crystal  symmetry  system  functional  mean lattice thermal conductivity at 300 K by the Boltzmann equation in a learned potential [W/(m K)]  lattice thermal conductivity in its best direction at 300 K by the Boltzmann equation in a learned potential [W/(m K)]  lattice thermal conductivity in its worst direction at 300 K by the Boltzmann equation in a learned potential [W/(m K)]  ratio of the best direction's lattice thermal conductivity to the worst's at 300 K by the Boltzmann equation in a learned potential  mean lattice thermal conductivity with one isotope of each element at 300 K by the Boltzmann equation in a learned potential [W/(m K)]  mean width of the phonons, as a share of their frequency, at 300 K by the Boltzmann equation in a learned potential [%]
Ba$_{2}$ZnBi$_{2}$ intermetallic  No. 72  temperature: 300  Boltzmann equation in PET-MAD, on a structure that the potential relaxed and DFT didn't  1.02  1.21  0.87  1.39  1.03  2.6